Computed values

crystal; space group; case; observed; theory; remark; result
Ta2NbN3; P-62m; substitutional antimony impurity at the niobium site, 1/6 substitution; -; MACE-MPA-0 (machine-learned potential); -; substitution energy E_sub 5.6 eV
MnNiS2 (10-10); R-3m; t_film = 4.8 Å; -; DFT (LDA); -; "mean distance to the closest neighbouring atom 2.137 Å; geometric slab thickness excluding atomic radii 3.711 Å; minimum atomic pair distance r_min 2.062 Å"
ordered Hf0.5Zr0.5Si (100); P2_1/m; t_film = 10.6 Å; -; DFT (r2SCAN); -; workfunction 3.6 eV
W2MoSi6; C222; -; -; DFT (PBEsol); without LO-TO splitting; highest Γ-point phonon frequency 423 cm⁻¹
TiHfCN; R3m; substitutional oxygen impurity at the nitrogen site, dopant: O, 14.3%; -; optB88-vdW; -; DOS within ~0.4 eV of E_F 0.313 states/eV per atom
Au (111); -; t_film = 7.1 Å; Au (Fm-3m): mean surface energy 1.41 J/m² (at melting point, in vacuum, zero creep); MS2; -; specific surface energy 1.1 J m-2
Sb2STe2; R3m; sheet, 1 layer; -; BLYP; doubtful; EA 3.7 eV
ordered AlW0.5Mo1.5; P2/m; -; -; SevenNet-0 (machine-learned potential); -; formation energy from the elements -0.1 eV atom⁻¹
scheelite-type YAsO4 (001); I4_1/a; t_film = 5.6 Å; -; HSE06@PBE; -; ionization potential 8.7 eV
B2 FeRh; -; -; -; PET-OMat-S (machine-learned potential); -; formation energy from the elements 0.0 eV atom⁻¹
B2 CoGa; Pm-3m; -; -; DFT (r2SCAN); -; calculated energy band gap 0.0 eV
Pb3CdS4 (11-20); R-3m; t_film = 4.2 Å; -; DFT (PBE); -; EA 3.0 eV